Computed values

According to LC-ωPBE-D3(BJ)/SMD//B3LYP-D4, the Ge–H bond-breaking reaction between the OH⁻ anion and the Ge model cluster Ge(GeH3)3-H with water as solvent (plus 3 explicit H2O, etchant conc. 1 M, proceeding directly with no adduct on a path other than the lowest found) (remark: this method missed its lab check; ωB97M-V's barriers for Ge and SiGe are far above those from measured etch rates) has a Δ‡G at 25 °C (greatest increase from the reactants or any preceding local minimum) of 136.4 kJ mol⁻¹.

At the r2SCAN-D4//ωB97X-D3(BJ) level, the gas-phase dissociative ionization e⁻ + NbCl5(NH3) → NbCl5 + NH3⁺ + 2 e⁻ (remark: not checked against measurements) shows a minimum energy thermochemically required for the reaction at 0 K of 10.98 eV.

At the a collision-limit estimate on ωB97M-V//PBE0-D3(BJ) level, the gas-phase reaction Pt(acnac)2 → Pt(acnac) + acnac (acnac: 4-methylamino-3-penten-2-onato) (remark: not checked against measurements) shows an upper limit of log10 k∞ (k∞ in s⁻¹) at 200 °C of -28.9, an upper limit of log10 k∞ (k∞ in s⁻¹) at 300 °C of -20.0 and an upper limit of log10 k∞ (k∞ in s⁻¹) at 400 °C of -13.7.

At the r²SCAN level, one added water molecule (whole or as two hydroxyls) in amorphous In-Ga oxide (In:Ga = 1:1) (at a site beside a void where it rests at charge 0 as two hydroxyls, with O bonded to Ga at 1.86 Å, In at 2.14 Å, and O bonded to Ga at 2.01 Å, In at 2.41 Å, In at 2.60 Å) (remark: a learned potential made the glass; not checked against measurements, and a related check on crystals missed; one site in one model) shows an energy of the hydroxyl pair with respect to the undissociated molecule of -0.61 eV.

According to r²SCAN, a Ga atom (bonded to 4 O; 3.98 Å from the defect) at an O vacancy holding one H (charge -1; as H on metal; the missing O was bonded to 2 In and 1 Ga; nearest metals Ga at 2.1 Å, Ga at 2.3 Å, In at 2.6 Å, In at 2.8 Å and In at 3.5 Å) in amorphous form of InGaZnO4 (remark: such values missed their lab check; a learned potential made the glass; it may ionize in a larger cell; metals trap two of the electrons, and in HSE06 such forms are almost never as stable as charge +1) has a ⁷¹Ga quadrupole coupling C_Q (eQV_zz/h) of -11.8 MHz and a quadrupolar asymmetry of 0.07.

At the optB88-vdW//rev-vdW-DF2 level, the reaction TiCpCl3(g) + 4 Al(CH3)3(g) → Al3Ti(s) + AlCl3(g) + 17/5 CpH(g) + 103/10 H2(g) (remark: this method missed its lab check, putting depositions too far uphill) shows an electronic contribution to the reaction energy of 7.22 eV, a Gibbs free energy change at 200 °C for gaseous reactants and products each at 1 bar of 1.50 eV, a Gibbs free energy change at 300 °C for gaseous reactants and products each at 1 bar of 0.64 eV and a Gibbs free energy change at 400 °C for gaseous reactants and products each at 1 bar of -0.22 eV.

According to scalar-relativistic r2SCAN, a single gas-phase pair of neutral V and Y atoms (lowest state found, E(AB) − E(A) − E(B)) (remark: not checked against measurements; r2SCAN's free V atom has a configuration that isn't the lowest in CCSD(T)) has a potential energy of interaction with the atoms 1.5 Å apart of 9.270 eV, a potential energy of interaction with the atoms 1.6 Å apart of 4.883 eV, a potential energy of interaction with the atoms 1.8 Å apart of 0.785 eV, a potential energy of interaction with the atoms 2 Å apart of -0.697 eV and a potential energy of interaction with the atoms 2.2 Å apart of -1.210 eV.

At the optB88-vdW//rev-vdW-DF2 level, the reaction 1/4 Ni2Si(s) + SiHCl3(g) → 1/2 NiSi(s) + 3/4 SiCl4(g) + 1/2 H2(g) (remark: not checked against measurements) shows an electronic contribution to the reaction energy of -0.07 eV, a Gibbs free energy change at 200 °C for gaseous reactants and products each at 1 bar of -0.13 eV, a Gibbs free energy change at 300 °C for gaseous reactants and products each at 1 bar of -0.14 eV and a Gibbs free energy change at 400 °C for gaseous reactants and products each at 1 bar of -0.15 eV.